{"compound": "Cl6 Cr2 Cs1 Rb1", "space_group": "P4/mmm", "method": "r2SCAN+rVV10", "density [g/cm³]": 3.62, "energy above competing phases [meV/atom]": 0, "cohesive energy [eV/atom]": 3.57, "states at Fermi level [per eV per atom]": 0.18}
{"compound": "Br1 F2 Sb1", "space_group": "C2", "method": "r2SCAN+D4", "density [g/cm³]": 4.50}
{"compound": "Ni2 Ti1 Zn1", "space_group": "Fm-3m", "method": "r2SCAN meta-GGA", "density [g/cm³]": 7.80, "energy above competing phases [meV/atom]": -17, "cohesive energy [eV/atom]": 4.28, "states at Fermi level [per eV per atom]": 0.66}
{"compound": "As5 Cs2 Fe2 Zn4", "space_group": "I4/mmm", "method": "r2SCAN meta-GGA", "density [g/cm³]": 5.45, "energy above competing phases [meV/atom]": 15, "cohesive energy [eV/atom]": 2.77, "states at Fermi level [per eV per atom]": 0.15}
{"compound": "Hf1 Pd6 Tl1", "space_group": "P-6m2", "method": "r2SCAN meta-GGA", "density [g/cm³]": 13.10, "cohesive energy [eV/atom]": 4.64, "states at Fermi level [per eV per atom]": 0.25}
{"compound": "Cs2ThBr6", "space_group": "Fm-3m", "method": "r2SCAN+rVV10", "density [g/cm³]": 4.72, "energy above competing phases [meV/atom]": -72, "cohesive energy [eV/atom]": 3.93}
{"compound": "Be3 Ge4 Sc4", "space_group": "C2/m", "method": "r2SCAN meta-GGA", "density [g/cm³]": 4.68, "energy above competing phases [meV/atom]": 116, "cohesive energy [eV/atom]": 4.50, "states at Fermi level [per eV per atom]": 0.44}
{"compound": "K2 Se2 Zn1", "space_group": "Ibam", "method": "r2SCAN+rVV10", "density [g/cm³]": 3.49, "energy above competing phases [meV/atom]": -46, "cohesive energy [eV/atom]": 3.01}
{"compound": "Hf1 Te1 W1", "space_group": "P4/nmm", "method": "r2SCAN+rVV10", "density [g/cm³]": 12.53, "cohesive energy [eV/atom]": 6.19, "states at Fermi level [per eV per atom]": 0.258}
{"compound": "Ba1 H2 Mn2", "space_group": "C2/m", "method": "r2SCAN meta-GGA", "density [g/cm³]": 4.63, "cohesive energy [eV/atom]": 2.54, "states at Fermi level [per eV per atom]": 0.358}
{"compound": "Rb1 S2 Sb1", "space_group": "C2/c", "method": "DFT (PBE)", "density [g/cm³]": 3.26, "energy above competing phases [meV/atom]": -32, "cohesive energy [eV/atom]": 3.14}
{"compound": "C3 N3 Rb1 Ru1", "space_group": "Fm-3m", "method": "r2SCAN+rVV10", "density [g/cm³]": 3.17, "energy above competing phases [meV/atom]": 5, "cohesive energy [eV/atom]": 5.83}
{"compound": "Sn2 V1", "space_group": "Fddd", "method": "DFT (PBE)", "density [g/cm³]": 7.78, "energy above competing phases [meV/atom]": -20, "cohesive energy [eV/atom]": 3.96, "states at Fermi level [per eV per atom]": 0.73}
{"compound": "Al1 Lu1 O3", "space_group": "Imma", "method": "r2SCAN meta-GGA", "density [g/cm³]": 8.34, "energy above competing phases [meV/atom]": 55, "cohesive energy [eV/atom]": 6.83, "lab value": "Al1 Lu1 O3 (perovskite, Pnma): density 8.3 g/cm³ (single crystal, Ce-activated)"}
{"compound": "Nb3Ni5Sb5", "space_group": "Imm2", "method": "DFT (PBE)", "density [g/cm³]": 7.52, "energy above competing phases [meV/atom]": 37, "cohesive energy [eV/atom]": 4.75, "states at Fermi level [per eV per atom]": 0.21}
{"compound": "Mn7 O12 Ta1", "space_group": "Im-3", "method": "r2SCAN meta-GGA", "density [g/cm³]": 6.31, "energy above competing phases [meV/atom]": 304, "cohesive energy [eV/atom]": 5.19, "states at Fermi level [per eV per atom]": 0.14}
{"compound": "Ce1 Ge1 Ni1", "space_group": "P63/mmc", "method": "r2SCAN meta-GGA", "density [g/cm³]": 7.84, "energy above competing phases [meV/atom]": -38, "cohesive energy [eV/atom]": 4.92}
{"compound": "Cs1 I3 Sn1", "space_group": "C2/m", "method": "r2SCAN+rVV10", "density [g/cm³]": 4.51, "energy above competing phases [meV/atom]": 59, "cohesive energy [eV/atom]": 2.73}
{"compound": "Ba1 Bi2 O6", "space_group": "P-31m", "method": "r2SCAN meta-GGA", "density [g/cm³]": 6.87, "energy above competing phases [meV/atom]": -10, "cohesive energy [eV/atom]": 4.12}
{"compound": "TlPt2S3", "space_group": "P-3m1", "method": "r2SCAN meta-GGA", "density [g/cm³]": 8.56, "energy above competing phases [meV/atom]": -38, "cohesive energy [eV/atom]": 4.27}
{"compound": "Cl5 Cs3 Tl2", "space_group": "I4/m", "method": "r2SCAN+rVV10", "density [g/cm³]": 5.22, "energy above competing phases [meV/atom]": 23, "cohesive energy [eV/atom]": 3.23}
{"compound": "NaCuVF6", "space_group": "Pc", "method": "r2SCAN meta-GGA", "density [g/cm³]": 3.85, "cohesive energy [eV/atom]": 4.41}
{"compound": "Cu4 Fe3 O12", "space_group": "Im-3", "method": "r2SCAN+U", "density [g/cm³]": 5.39, "energy above competing phases [meV/atom]": 234}
{"compound": "As1 Cl3 O2", "space_group": "Cc", "method": "r2SCAN+D4", "density [g/cm³]": 2.43, "energy above competing phases [meV/atom]": 158}
{"compound": "Co1 F9 K2 Ni2", "space_group": "Cmmm", "method": "r2SCAN+U", "density [g/cm³]": 3.82, "energy above competing phases [meV/atom]": 28}
{"compound": "Ba1 Bi2 Mg2", "space_group": "P-3m1", "method": "r2SCAN+rVV10", "density [g/cm³]": 5.93, "energy above competing phases [meV/atom]": -98, "cohesive energy [eV/atom]": 2.98, "lab value": "density 5.95 g/cm³ (Al2CaSi2 type, X-ray density)"}
{"compound": "Be4 La1 Pt1", "space_group": "P-6m2", "method": "r2SCAN meta-GGA", "density [g/cm³]": 7.14, "energy above competing phases [meV/atom]": 277, "cohesive energy [eV/atom]": 4.37, "states at Fermi level [per eV per atom]": 0.52}
{"compound": "Br4 Lu1 Rb1", "space_group": "I41/a", "method": "DFT (PBE)", "density [g/cm³]": 3.86, "energy above competing phases [meV/atom]": 52, "cohesive energy [eV/atom]": 3.52}
{"compound": "Be1 O4 Ta2", "space_group": "Pmn21", "system": "spin-restricted", "method": "r2SCAN meta-GGA", "density [g/cm³]": 9.91, "cohesive energy [eV/atom]": 6.97}
{"compound": "Fe3BO6", "space_group": "Pnma", "method": "r2SCAN+U", "density [g/cm³]": 4.74, "energy above competing phases [meV/atom]": 2}
{"compound": "Nb1 Ni1 S2", "space_group": "P63mc", "method": "r2SCAN meta-GGA", "density [g/cm³]": 5.71, "energy above competing phases [meV/atom]": 17, "cohesive energy [eV/atom]": 5.22, "states at Fermi level [per eV per atom]": 0.57}
{"compound": "FeNb2O6", "space_group": "P42/mnm", "method": "r2SCAN+U", "density [g/cm³]": 5.36}